Computed values

transition-state theory on optB88-vdW//r²SCAN+rVV10 (no better than guessing on published processes) predicts that the initial uptake of AlCl3 after the inhibitor (dimethylamino)trimethylsilane (100 Pa; a full layer wherever it stays) on bare W(110) versus amorphous SiO2 with 4.1 OH per nm² (precursor at 10 Pa) (remark: r2SCAN+rVV10 missed its lab check on sticking probabilities; first steps on ideal surfaces, not a film's selectivity; one patch of a glass that a learned potential made; the reference surface relaxed to a lower form; the slab has a lower form; this approach missed its lab check on selectivity; uptake on SiO2 may be too high; uptake on W(110) is rough) has a base-10 logarithm of the uptake rate on W(110) relative to SiO₂ at 150 °C of 8.3 and a base-10 logarithm of the uptake rate on W(110) relative to SiO₂ at 250 °C of 7.7.